Computed values

Crystal	Space group	Theory	Result
MnSbTe4	C2/m	r²SCAN + spin-orbit coupling	magnetocrystalline anisotropy K 1.38 MJ/m³; MCA energy 1.5 meV per magnetic atom; spin part of the magnetisation 0.19 T
Rb2CaI2Br2	I4/mmm	r²SCAN+rVV10 shifted to the HSE06 gap	E_onset (direct absorption, α = 1/μm) 5.06 eV; theoretical absorption onset relative to the band gap 0.07 eV; E_onset (direct absorption, α = 10/μm) 5.53 eV; direct contribution to the absorption coefficient at 589 nm 0.00 per μm; ideal solar cell efficiency for a 0.5 μm thick absorber with direct absorption only 0.0 %
LiNiPa2S5	Cmc21	HSE06	theoretical smallest direct band-gap energy Eg,dir 0.58 eV
SrYTe2	R-3m	r²SCAN+rVV10	avg. Bader charge (Sr) 1.40 e; avg. Bader charge (Y) 1.71 e; avg. Bader charge (Te) -1.55 e
Ca3Ru4Ga4	I-43m	r2SCAN	average volume of calcium atoms by Bader partitioning 14.9 Å3; average volume of ruthenium atoms by Bader partitioning 21.9 Å3; average volume of gallium atoms by Bader partitioning 22.3 Å3
Ca2NiSn6	Amm2	r2SCAN	avg. Bader charge (Ca) 1.39 e; avg. Bader charge (Ni) -0.63 e; avg. Bader charge (Sn) -0.36 e
Pd2CuZn3Al3	P-62m	r2SCAN	imaginary part of the interband dielectric function at 0.5 eV 84; imaginary part of the interband dielectric function at 0.75 eV 63; imaginary part of the interband dielectric function at 1 eV 43; imaginary part of the interband dielectric function at 1.25 eV 26; imaginary part of the interband dielectric function at 1.5 eV 33; imaginary part of the interband dielectric function at 2 eV 23
ordered Ba0.2Sr0.8O	C2/m	r2SCAN	electron effective mass along b 0.43 mₑ; electron mass 22° off the a-axis 0.49 mₑ; electron effective mass me* at 22° from the (001) normal 0.80 mₑ